Simulation summary

tetragonal SrAl₂PbO₆ (P4/mmm, No. 123), under an applied pressure of 1.5 GPa
functional: LAK
near-Fermi-level density of states (DOS, window half-width ≈ 0.2 eV): 0.490 states/eV per atom

delafossite copper indium oxide (R3̄m, No. 166)
functional: PBEsol
lowest optical phonon frequency at Γ (imaginary shown as negative): 124.9 cm^-1